r²SCAN predicts that ordered Ga₂.₅Al₀.₅N₂As [P3m1] has a unit cell dimension a of 3.432 Å and a c-axis lattice parameter of 17.26 Å. r2SCAN+D3(BJ) gives Li9PN2 [R-3m] a directionally averaged hole effective mass (harmonic mean) of 1.111 mₑ. GGA-PBEsol gives K2BrCl [P4/mmm] a mass density of 2.859 g/cm3, a ⟨dNN⟩ of 3.317 Å, an average nearest-neighbor distance around Cl (CN = 8) of 3.317 Å and an average nearest-neighbor distance around Br (CN = 8) of 3.317 Å. PBE0@PBE predicts that the Al1 Ga2 N1 P2 (100) surface [Imm2] (3.6 Å thick layer) has a CBM depth below vacuum of 3.48 eV. RPBE gives a neutral Si vacancy (site 1 of 2) in ordered Ge₀.₅Si₂.₅N₄ [I4̄] (relative to the pure elements, supercell of 28 atoms) (remark: doubtful: it includes the strain energy of another functional's geometry) an energy of formation of 9.62 eV. r²SCAN gives CsGeBrCl2 [Cm] a directionally averaged hole effective mass (harmonic mean) of 0.216 mₑ and an alloy formation enthalpy from the R3m parent compounds CsGeCl₃ and CsGeBr₃ of 1.784 meV/atom. WC gives the Mo1 Ti1 (010) surface [Cmmm] (11.5 Å thick layer) (remark: doubtful: it includes the strain energy of another functional's geometry) a surface formation energy of 2.39 J/m2. HSE06@PBE gives As2 Cd1 Sr1 Zn1 [P3m1] a computed minimum direct band gap of 0.782 eV.